Relaxed structures from a DFT study of P at the coincidence interface of Cu(001) with TiN(001)

They can include metastable forms and reference structures, such as a clean host or a free molecule. Learned potentials proposed many of the starting structures, and made any amorphous part.

A slab (Cu104N36PTi36), relaxed in r2SCAN with the first 31 atoms held:
177
Lattice="-7.5849 5.0566 0 -5.0566 -7.5849 0 0 0 35.75" pbc="T T F"
Ti -5.434 -5.484 12.796
N -3.381 -5.057 12.801
Ti -8.009 -3.838 12.8
Ti -3.754 -2.96 12.795
Ti -10.541 -2.147 12.797
Ti -6.322 -1.265 12.835
Ti -2.104 -0.383 12.797
N -0.001 -0.001 12.756
Ti -8.89 0.43 12.795
Ti -4.635 1.309 12.8
N -2.529 1.681 12.799
N -9.263 2.527 12.801
Ti -7.211 2.954 12.796
N -5.06 3.374 12.799
N -5.921 -3.395 12.881
N -8.451 -1.667 12.879
N -4.193 -0.863 12.879
N -6.724 0.865 12.881
Cu -6.232 -3.709 14.977
Cu -8.767 -1.352 14.977
Cu -3.877 -1.178 14.977
Cu -6.413 1.179 14.977
Cu -6.346 -6.317 15.24
Cu -1.272 -1.289 15.243
Cu -11.373 -1.241 15.243
Cu -6.299 3.787 15.24
Cu -8.835 -3.83 15.317
Cu -3.756 -3.778 15.316
Cu -8.888 1.248 15.316
Cu -3.809 1.3 15.317
Cu -6.322 -1.265 15.42
N -5.481 -5.481 6.498
N -8.009 -3.793 6.5
N -3.796 -2.952 6.499
N -10.537 -2.108 6.498
N -6.323 -1.266 6.511
N -2.108 -0.424 6.498
N -8.849 0.419 6.499
N -4.637 1.26 6.499
N -7.165 2.948 6.498
Ti -1.691 -2.531 6.649
Ti -10.954 -0.001 6.649
Ti -0.002 -0.002 6.641
Ti -2.531 1.687 6.649
Ti -5.058 3.365 6.649
Ti -5.899 -3.369 6.661
Ti -8.425 -1.69 6.661
Ti -4.22 -0.843 6.661
Ti -6.746 0.836 6.661
N -5.9 -3.37 8.628
N -1.689 -2.529 8.605
N -8.426 -1.689 8.629
N -4.219 -0.843 8.629
N -10.956 -0.003 8.605
N -0.002 -0.002 8.594
N -6.745 0.838 8.628
N -2.529 1.685 8.606
N -5.059 3.368 8.606
Ti -5.478 -5.475 8.655
Ti -8.005 -3.793 8.66
Ti -3.796 -2.948 8.66
Ti -10.532 -2.111 8.656
Ti -6.323 -1.266 8.674
Ti -2.113 -0.422 8.656
Ti -8.849 0.416 8.66
Ti -4.64 1.261 8.66
Ti -7.167 2.943 8.655
Ti -5.904 -3.372 10.73
Ti -1.689 -2.526 10.706
Ti -8.428 -1.686 10.732
Ti -4.218 -0.845 10.732
Ti -10.957 -0.005 10.707
Ti -0.002 -0.002 10.709
Ti -6.741 0.84 10.73
Ti -2.529 1.685 10.708
Ti -5.06 3.369 10.708
N -5.477 -5.478 10.764
N -8.006 -3.792 10.776
N -3.797 -2.95 10.773
N -10.535 -2.111 10.765
N -6.323 -1.266 10.804
N -2.111 -0.42 10.765
N -8.849 0.419 10.773
N -4.639 1.261 10.775
N -7.169 2.947 10.764
Cu -7.554 -5.036 17.003
Cu -5.081 -5.044 16.961
Cu -7.584 -2.555 17.001
Cu -10.1 -2.506 16.962
Cu -5.032 -2.527 16.998
Cu -2.55 -2.499 17.004
Cu -10.093 -0.033 17.001
Cu -7.612 -0.005 16.998
Cu -5.061 0.023 16.999
Cu -2.545 -0.025 16.962
Cu -0.003 -0.002 16.988
Cu -7.564 2.512 16.963
Cu -5.091 2.505 17.001
Cu -6.325 -6.329 18.772
Cu -8.863 -3.798 18.778
Cu -6.31 -3.79 18.789
Cu -3.791 -3.807 18.778
Cu -11.385 -1.264 18.77
Cu -8.846 -1.277 18.79
Cu -6.322 -1.266 18.781
Cu -3.799 -1.255 18.788
Cu -1.26 -1.269 18.772
Cu -8.854 1.273 18.778
Cu -6.332 1.256 18.788
Cu -3.783 1.265 18.777
Cu -6.319 3.796 18.772
Cu -7.584 -5.056 20.57
Cu -5.06 -5.066 20.57
Cu -10.12 -2.528 20.57
Cu -7.587 -2.537 20.573
Cu -5.051 -2.533 20.573
Cu -2.533 -2.53 20.569
Cu -10.112 -0.006 20.57
Cu -7.593 -0.003 20.573
Cu -5.058 0.003 20.574
Cu -2.523 -0.005 20.57
Cu -7.583 2.53 20.569
Cu -5.06 2.523 20.57
Cu -7.585 5.054 20.569
Cu -6.323 -1.271 22.349
Cu -6.317 -6.326 22.358
Cu -8.853 -3.794 22.357
Cu -6.319 -3.798 22.361
Cu -3.793 -3.806 22.356
Cu -11.38 -1.267 22.365
Cu -8.856 -1.271 22.359
Cu -3.791 -1.267 22.359
Cu -1.261 -1.269 22.36
Cu -8.854 1.263 22.357
Cu -6.326 1.261 22.359
Cu -3.788 1.264 22.355
Cu -6.32 3.796 22.359
Cu -7.582 -5.06 24.146
Cu -7.587 -2.533 24.146
Cu -5.054 -2.539 24.143
Cu -2.531 -2.537 24.146
Cu -7.593 -0.008 24.143
Cu -5.058 -0.004 24.134
Cu -2.521 -0.003 24.146
Cu -7.585 2.528 24.147
Cu -5.059 2.529 24.143
Cu -5.054 -5.064 24.163
Cu -12.639 -2.528 24.163
Cu -10.119 -2.53 24.163
Cu -10.116 -0.009 24.162
Cu -8.858 -3.789 25.942
Cu -6.311 -3.806 25.945
Cu -6.317 -1.272 25.923
Cu -3.791 -1.265 25.924
Cu -1.256 -1.261 25.944
Cu -8.858 1.25 25.944
Cu -6.325 1.254 25.922
Cu -3.795 1.262 25.923
Cu -6.318 -6.32 25.962
Cu -3.79 -3.802 25.963
Cu -11.378 -1.269 25.976
Cu -8.852 -1.275 25.962
Cu -6.324 3.79 25.962
Cu -7.632 -5.048 27.667
Cu -7.538 -2.546 27.668
Cu -5.043 -2.501 27.666
Cu -2.515 -2.487 27.669
Cu -7.551 -0.019 27.665
Cu -5.057 -0.005 27.663
Cu -2.562 0.008 27.666
Cu -7.598 2.476 27.67
Cu -5.071 2.488 27.664
Cu -5.126 -5.005 27.77
Cu -10.045 -2.594 27.766
Cu -0.057 -0.075 27.762
Cu -10.056 0.063 27.765
P -11.376 -1.272 28.978

A slab (Cu105N36PTi36), relaxed in r2SCAN with the first 31 atoms held:
178
Lattice="-7.5849 5.0566 0 -5.0566 -7.5849 0 0 0 35.75" pbc="T T F"
Ti -5.434 -5.484 12.796
N -3.381 -5.057 12.801
Ti -8.009 -3.838 12.8
Ti -3.754 -2.96 12.795
Ti -10.541 -2.147 12.797
Ti -6.322 -1.265 12.835
Ti -2.104 -0.383 12.797
N -0.001 -0.001 12.756
Ti -8.89 0.43 12.795
Ti -4.635 1.309 12.8
N -2.529 1.681 12.799
N -9.263 2.527 12.801
Ti -7.211 2.954 12.796
N -5.06 3.374 12.799
N -5.921 -3.395 12.881
N -8.451 -1.667 12.879
N -4.193 -0.863 12.879
N -6.724 0.865 12.881
Cu -6.232 -3.709 14.977
Cu -8.767 -1.352 14.977
Cu -3.877 -1.178 14.977
Cu -6.413 1.179 14.977
Cu -6.346 -6.317 15.24
Cu -1.272 -1.289 15.243
Cu -11.373 -1.241 15.243
Cu -6.299 3.787 15.24
Cu -8.835 -3.83 15.317
Cu -3.756 -3.778 15.316
Cu -8.888 1.248 15.316
Cu -3.809 1.3 15.317
Cu -6.322 -1.265 15.42
N -5.481 -5.48 6.497
N -8.009 -3.791 6.499
N -3.796 -2.95 6.499
N -10.537 -2.107 6.498
N -6.323 -1.265 6.51
N -2.108 -0.423 6.498
N -8.849 0.421 6.499
N -4.637 1.262 6.499
N -7.164 2.95 6.497
Ti -7.587 -5.896 6.649
Ti -3.37 -5.056 6.649
Ti -1.691 -2.53 6.649
Ti -0.002 0 6.64
Ti -5.058 3.368 6.649
Ti -5.899 -3.367 6.661
Ti -8.425 -1.688 6.661
Ti -4.22 -0.841 6.661
Ti -6.746 0.839 6.661
N -3.371 -5.058 8.605
N -5.9 -3.368 8.628
N -1.689 -2.528 8.605
N -8.426 -1.687 8.629
N -4.219 -0.842 8.628
N -0.002 0 8.594
N -6.745 0.839 8.628
N -2.53 1.687 8.606
N -5.059 3.369 8.606
Ti -5.479 -5.474 8.655
Ti -8.005 -3.791 8.66
Ti -3.796 -2.947 8.66
Ti -10.532 -2.109 8.656
Ti -6.323 -1.265 8.675
Ti -2.113 -0.42 8.656
Ti -8.849 0.418 8.66
Ti -4.64 1.262 8.66
Ti -7.167 2.945 8.655
Ti -5.904 -3.371 10.73
Ti -1.688 -2.526 10.706
Ti -8.428 -1.686 10.731
Ti -4.217 -0.844 10.732
Ti -10.957 -0.004 10.706
Ti -0.002 -0.001 10.709
Ti -6.742 0.841 10.73
Ti -2.529 1.686 10.707
Ti -5.059 3.37 10.707
N -5.477 -5.478 10.764
N -8.006 -3.791 10.775
N -3.797 -2.949 10.774
N -10.535 -2.11 10.765
N -6.323 -1.265 10.804
N -2.111 -0.42 10.765
N -8.849 0.419 10.773
N -4.639 1.261 10.775
N -7.169 2.948 10.764
Cu -7.554 -5.034 17.001
Cu -5.083 -5.043 16.961
Cu -7.584 -2.553 17
Cu -10.1 -2.506 16.963
Cu -5.033 -2.526 16.997
Cu -2.551 -2.498 17.001
Cu -10.094 -0.033 17.001
Cu -7.612 -0.003 16.998
Cu -5.061 0.024 17
Cu -2.546 -0.024 16.963
Cu -0.002 0 16.989
Cu -7.564 2.512 16.962
Cu -5.091 2.505 17
Cu -6.327 -6.326 18.771
Cu -8.862 -3.796 18.776
Cu -6.313 -3.788 18.789
Cu -3.791 -3.805 18.774
Cu -11.386 -1.261 18.771
Cu -8.846 -1.273 18.788
Cu -6.323 -1.265 18.783
Cu -3.799 -1.255 18.791
Cu -1.261 -1.268 18.77
Cu -8.854 1.275 18.779
Cu -6.334 1.258 18.789
Cu -3.783 1.268 18.777
Cu -6.32 3.797 18.77
Cu -7.584 -5.052 20.574
Cu -5.061 -5.063 20.568
Cu -10.122 -2.522 20.565
Cu -7.589 -2.535 20.576
Cu -5.052 -2.533 20.572
Cu -2.533 -2.529 20.572
Cu -10.115 -0.001 20.569
Cu -7.595 -0.001 20.577
Cu -5.057 0.004 20.572
Cu -2.523 -0.003 20.57
Cu -0.003 0 20.566
Cu -7.586 2.535 20.571
Cu -5.061 2.528 20.569
Cu -6.321 -1.268 22.348
Cu -6.318 -6.323 22.362
Cu -8.859 -3.787 22.354
Cu -6.314 -3.794 22.361
Cu -3.794 -3.801 22.361
Cu -11.383 -1.258 22.363
Cu -8.858 -1.262 22.363
Cu -3.793 -1.27 22.356
Cu -1.266 -1.265 22.362
Cu -8.857 1.267 22.36
Cu -6.326 1.266 22.354
Cu -3.79 1.264 22.35
Cu -6.324 3.803 22.355
Cu -7.591 -5.054 24.134
Cu -7.586 -2.526 24.134
Cu -7.579 -0.002 24.141
Cu -5.054 -0.007 24.136
Cu -2.532 -0.006 24.142
Cu -7.589 2.535 24.139
Cu -5.064 2.53 24.132
Cu -5.057 -5.055 24.169
Cu -10.126 -2.518 24.156
Cu -5.05 -2.53 24.157
Cu -2.536 -2.531 24.159
Cu -10.116 0.002 24.169
Cu -0.005 0.003 24.163
Cu -6.33 -6.32 25.935
Cu -8.878 -3.782 25.921
Cu -6.344 -3.779 25.932
Cu -8.84 -1.261 25.935
Cu -6.289 -1.282 25.944
Cu -8.834 1.274 25.933
Cu -6.314 1.264 25.918
Cu -3.801 1.266 25.915
Cu -6.336 3.796 25.937
Cu -3.796 -3.798 25.972
Cu -11.382 -1.253 25.985
Cu -3.783 -1.271 25.962
Cu -1.279 -1.275 25.962
Cu -7.685 -5.045 27.654
Cu -5.243 -5.05 27.72
Cu -10.113 -2.566 27.717
Cu -7.617 -2.521 27.664
Cu -9.926 0.017 27.724
Cu -7.482 -0.013 27.661
Cu -5.014 0.019 27.669
Cu -2.511 0.036 27.677
Cu -7.582 2.507 27.677
Cu -5.096 2.518 27.67
Cu -7.599 5.01 27.724
Cu -5.1 -2.495 27.784
Cu -2.507 -2.483 27.788
P -3.797 -3.876 29.057
Cu -11.381 -1.133 29.225

A slab (Cu104N36PTi36), relaxed in r2SCAN with the first 31 atoms held:
177
Lattice="-7.5849 5.0566 0 -5.0566 -7.5849 0 0 0 35.75" pbc="T T F"
Ti -5.434 -5.484 12.796
N -3.381 -5.057 12.801
Ti -8.009 -3.838 12.8
Ti -3.754 -2.96 12.795
Ti -10.541 -2.147 12.797
Ti -6.322 -1.265 12.835
Ti -2.104 -0.383 12.797
N -0.001 -0.001 12.756
Ti -8.89 0.43 12.795
Ti -4.635 1.309 12.8
N -2.529 1.681 12.799
N -9.263 2.527 12.801
Ti -7.211 2.954 12.796
N -5.06 3.374 12.799
N -5.921 -3.395 12.881
N -8.451 -1.667 12.879
N -4.193 -0.863 12.879
N -6.724 0.865 12.881
Cu -6.232 -3.709 14.977
Cu -8.767 -1.352 14.977
Cu -3.877 -1.178 14.977
Cu -6.413 1.179 14.977
Cu -6.346 -6.317 15.24
Cu -1.272 -1.289 15.243
Cu -11.373 -1.241 15.243
Cu -6.299 3.787 15.24
Cu -8.835 -3.83 15.317
Cu -3.756 -3.778 15.316
Cu -8.888 1.248 15.316
Cu -3.809 1.3 15.317
Cu -6.322 -1.265 15.42
N -5.481 -5.481 6.499
N -8.009 -3.793 6.5
N -3.796 -2.952 6.5
N -10.538 -2.109 6.499
N -6.323 -1.267 6.511
N -2.108 -0.424 6.499
N -8.85 0.419 6.5
N -4.637 1.26 6.5
N -7.165 2.948 6.498
Ti -1.691 -2.531 6.65
Ti -10.955 -0.001 6.65
Ti -0.002 -0.002 6.641
Ti -2.531 1.687 6.65
Ti -5.899 -3.369 6.662
Ti -8.425 -1.69 6.662
Ti -4.221 -0.842 6.662
Ti -6.746 0.837 6.662
Ti -5.058 3.366 6.65
N -5.9 -3.37 8.629
N -1.69 -2.529 8.606
N -8.427 -1.689 8.629
N -4.219 -0.843 8.629
N -10.956 -0.003 8.606
N -0.002 -0.002 8.594
N -6.745 0.838 8.629
N -2.53 1.685 8.606
N -5.059 3.368 8.607
Ti -5.478 -5.475 8.656
Ti -8.005 -3.793 8.661
Ti -3.796 -2.949 8.661
Ti -10.533 -2.111 8.656
Ti -6.323 -1.266 8.675
Ti -2.114 -0.422 8.657
Ti -8.85 0.417 8.661
Ti -4.64 1.261 8.661
Ti -7.167 2.943 8.656
Ti -5.904 -3.371 10.73
Ti -1.688 -2.527 10.706
Ti -8.428 -1.686 10.731
Ti -4.218 -0.845 10.732
Ti -10.957 -0.005 10.707
Ti -0.002 -0.001 10.709
Ti -6.741 0.84 10.73
Ti -2.529 1.685 10.708
Ti -5.06 3.369 10.707
N -5.477 -5.478 10.765
N -8.006 -3.792 10.775
N -3.797 -2.949 10.774
N -10.535 -2.111 10.765
N -6.323 -1.266 10.804
N -2.111 -0.42 10.766
N -8.848 0.418 10.774
N -4.639 1.261 10.776
N -7.169 2.947 10.764
Cu -7.553 -5.035 16.998
Cu -5.081 -5.043 16.963
Cu -7.584 -2.555 16.996
Cu -10.101 -2.506 16.963
Cu -5.034 -2.527 16.999
Cu -2.552 -2.497 17
Cu -10.093 -0.031 17.003
Cu -7.612 -0.004 16.998
Cu -5.061 0.024 16.997
Cu -2.545 -0.024 16.963
Cu -0.004 -0.002 16.99
Cu -7.563 2.512 16.96
Cu -5.09 2.506 17.001
Cu -6.328 -6.327 18.769
Cu -8.861 -3.799 18.778
Cu -6.314 -3.788 18.79
Cu -3.791 -3.803 18.776
Cu -11.385 -1.263 18.767
Cu -8.844 -1.277 18.785
Cu -6.322 -1.265 18.782
Cu -3.802 -1.253 18.789
Cu -1.262 -1.271 18.774
Cu -8.853 1.277 18.78
Cu -6.332 1.256 18.789
Cu -3.784 1.266 18.778
Cu -6.321 3.795 18.77
Cu -7.585 -5.057 20.571
Cu -5.059 -5.064 20.563
Cu -10.124 -2.527 20.562
Cu -7.589 -2.533 20.574
Cu -5.054 -2.533 20.575
Cu -2.537 -2.53 20.573
Cu -10.113 -0.006 20.563
Cu -7.595 -0.001 20.575
Cu -5.059 0.004 20.576
Cu -2.524 -0.006 20.573
Cu -0.003 0.001 20.562
Cu -7.582 2.533 20.573
Cu -5.06 2.526 20.572
Cu -6.331 -1.27 22.348
Cu -6.314 -6.323 22.36
Cu -8.854 -3.786 22.351
Cu -6.324 -3.803 22.356
Cu -3.794 -3.811 22.357
Cu -11.381 -1.265 22.361
Cu -8.863 -1.268 22.361
Cu -3.791 -1.271 22.358
Cu -1.258 -1.268 22.355
Cu -8.861 1.266 22.352
Cu -6.33 1.269 22.359
Cu -3.785 1.266 22.353
Cu -6.323 3.804 22.36
Cu -5.059 -2.544 24.128
Cu -7.603 -0.003 24.13
Cu -5.061 -0.002 24.107
Cu -2.517 -0.003 24.131
Cu -5.06 2.539 24.128
Cu -7.588 -5.054 24.151
Cu -5.061 -5.066 24.165
Cu -12.635 -2.53 24.165
Cu -10.116 -2.523 24.165
Cu -7.588 -2.534 24.151
Cu -2.53 -2.534 24.153
Cu -10.124 -0.003 24.164
Cu -7.591 2.529 24.154
Cu -6.321 -1.264 25.905
Cu -3.799 -1.265 25.904
Cu -6.322 1.26 25.904
Cu -3.798 1.259 25.904
Cu -6.334 -6.32 25.956
Cu -8.869 -3.807 25.954
Cu -6.309 -3.781 25.954
Cu -3.794 -3.787 25.957
Cu -11.381 -1.266 25.966
Cu -8.843 -1.27 25.958
Cu -1.281 -1.253 25.952
Cu -8.839 1.247 25.953
Cu -6.326 3.782 25.957
P -5.06 0 27.64
Cu -7.566 -5.041 27.678
Cu -5.059 -4.971 27.718
Cu -10.12 -2.618 27.719
Cu -7.611 -2.55 27.679
Cu -2.512 -2.554 27.676
Cu -5.063 -2.429 27.701
Cu -10.028 -0.007 27.718
Cu -7.486 0 27.701
Cu -2.635 -0.006 27.702
Cu -0.094 0.001 27.716
Cu -5.057 2.425 27.701
Cu -7.608 2.55 27.677
Cu -11.385 -1.267 29.221

A slab (Cu105N36PTi36), relaxed in r2SCAN with the first 31 atoms held:
178
Lattice="-7.5849 5.0566 0 -5.0566 -7.5849 0 0 0 35.75" pbc="T T F"
Ti -5.434 -5.484 12.796
N -3.381 -5.057 12.801
Ti -8.009 -3.838 12.8
Ti -3.754 -2.96 12.795
Ti -10.541 -2.147 12.797
Ti -6.322 -1.265 12.835
Ti -2.104 -0.383 12.797
N -0.001 -0.001 12.756
Ti -8.89 0.43 12.795
Ti -4.635 1.309 12.8
N -2.529 1.681 12.799
N -9.263 2.527 12.801
Ti -7.211 2.954 12.796
N -5.06 3.374 12.799
N -5.921 -3.395 12.881
N -8.451 -1.667 12.879
N -4.193 -0.863 12.879
N -6.724 0.865 12.881
Cu -6.232 -3.709 14.977
Cu -8.767 -1.352 14.977
Cu -3.877 -1.178 14.977
Cu -6.413 1.179 14.977
Cu -6.346 -6.317 15.24
Cu -1.272 -1.289 15.243
Cu -11.373 -1.241 15.243
Cu -6.299 3.787 15.24
Cu -8.835 -3.83 15.317
Cu -3.756 -3.778 15.316
Cu -8.888 1.248 15.316
Cu -3.809 1.3 15.317
Cu -6.322 -1.265 15.42
P -2.103 -0.432 4.937
N -5.47 -5.465 6.515
N -8.007 -3.795 6.494
N -3.804 -2.965 6.519
N -10.541 -2.109 6.493
N -6.32 -1.265 6.506
N -8.85 0.423 6.494
N -4.65 1.271 6.519
N -7.148 2.938 6.516
Ti -7.603 -5.82 6.582
Ti -12.562 -2.513 6.57
Ti -4.297 -0.857 6.593
Ti -9.26 2.449 6.578
Ti -3.383 -5.045 6.651
Ti -5.886 -3.38 6.663
Ti -8.423 -1.689 6.668
N -2.112 -0.422 6.67
Ti -6.737 0.853 6.663
Ti -5.066 3.35 6.652
N -7.588 -5.892 8.589
Ti -5.49 -5.495 8.65
N -3.373 -5.057 8.606
N -5.897 -3.371 8.629
N -12.635 -2.528 8.577
N -8.425 -1.688 8.63
N -4.225 -0.845 8.61
Ti -2.11 -0.421 8.637
N -6.743 0.841 8.629
N -9.272 2.52 8.588
Ti -7.187 2.958 8.65
N -5.06 3.366 8.607
Ti -8.003 -3.795 8.67
Ti -3.782 -2.93 8.655
Ti -10.535 -2.11 8.665
Ti -6.317 -1.264 8.686
Ti -8.85 0.422 8.671
Ti -4.621 1.249 8.655
Ti -7.586 -5.892 10.721
Ti -3.373 -5.06 10.705
Ti -5.902 -3.373 10.728
Ti -12.636 -2.527 10.722
Ti -8.427 -1.686 10.718
Ti -4.223 -0.845 10.748
N -2.109 -0.42 10.74
Ti -6.74 0.842 10.729
Ti -9.272 2.524 10.72
Ti -5.06 3.368 10.706
N -5.477 -5.481 10.764
N -8.005 -3.791 10.776
N -3.795 -2.947 10.774
N -10.535 -2.111 10.766
N -6.322 -1.265 10.805
N -8.849 0.42 10.775
N -4.637 1.26 10.776
N -7.17 2.949 10.763
Cu -7.554 -5.035 16.999
Cu -5.082 -5.042 16.962
Cu -7.584 -2.554 16.998
Cu -10.1 -2.506 16.962
Cu -5.034 -2.526 16.999
Cu -2.552 -2.497 17.001
Cu -10.093 -0.032 17.001
Cu -7.612 -0.004 16.998
Cu -5.062 0.024 17.001
Cu -2.545 -0.024 16.962
Cu -0.002 -0.001 16.988
Cu -7.564 2.513 16.961
Cu -5.091 2.505 17.001
Cu -6.325 -6.327 18.77
Cu -8.862 -3.797 18.777
Cu -6.313 -3.789 18.788
Cu -3.791 -3.805 18.776
Cu -11.385 -1.262 18.768
Cu -8.847 -1.276 18.787
Cu -6.324 -1.266 18.783
Cu -3.798 -1.255 18.79
Cu -1.26 -1.269 18.771
Cu -8.855 1.277 18.777
Cu -6.335 1.259 18.79
Cu -3.782 1.268 18.779
Cu -6.32 3.798 18.77
Cu -7.583 -5.054 20.573
Cu -5.06 -5.064 20.569
Cu -10.123 -2.524 20.568
Cu -7.59 -2.535 20.576
Cu -5.053 -2.532 20.573
Cu -2.534 -2.529 20.573
Cu -10.114 -0.004 20.569
Cu -7.596 0 20.573
Cu -5.058 0.005 20.57
Cu -2.522 -0.003 20.57
Cu -0.001 0.001 20.569
Cu -7.584 2.535 20.573
Cu -5.061 2.528 20.57
Cu -6.325 -1.264 22.345
Cu -6.321 -6.322 22.364
Cu -8.856 -3.792 22.355
Cu -6.32 -3.794 22.359
Cu -3.794 -3.8 22.361
Cu -11.381 -1.264 22.364
Cu -8.855 -1.268 22.365
Cu -3.796 -1.263 22.355
Cu -1.264 -1.264 22.357
Cu -8.854 1.266 22.355
Cu -6.325 1.265 22.355
Cu -3.79 1.264 22.351
Cu -6.322 3.796 22.364
Cu -7.592 -5.053 24.146
Cu -7.583 -2.531 24.145
Cu -5.059 -2.525 24.143
Cu -2.53 -2.525 24.146
Cu -7.586 -0.002 24.142
Cu -5.06 0 24.142
Cu -2.533 -0.001 24.144
Cu -7.59 2.524 24.147
Cu -5.059 2.524 24.143
Cu -5.061 -5.055 24.156
Cu -10.114 -2.53 24.156
Cu -10.113 0.001 24.155
Cu -0.004 -0.002 24.156
Cu -6.326 -6.319 25.942
Cu -8.857 -3.788 25.946
Cu -6.319 -3.796 25.946
Cu -3.795 -3.792 25.943
Cu -11.38 -1.264 25.939
Cu -8.849 -1.267 25.943
Cu -6.322 -1.265 25.939
Cu -3.795 -1.261 25.939
Cu -1.263 -1.261 25.946
Cu -8.856 1.259 25.946
Cu -6.326 1.261 25.939
Cu -3.796 1.265 25.938
Cu -6.323 3.791 25.943
Cu -7.602 -5.055 27.676
Cu -5.087 -5.032 27.706
Cu -10.09 -2.553 27.707
Cu -7.574 -2.531 27.677
Cu -5.054 -2.517 27.676
Cu -2.529 -2.515 27.676
Cu -10.093 0.026 27.707
Cu -7.578 -0.005 27.676
Cu -5.06 0 27.674
Cu -2.541 0.004 27.677
Cu -0.027 -0.027 27.704
Cu -7.59 2.515 27.677
Cu -5.065 2.517 27.674
Cu -11.384 -1.265 29.242
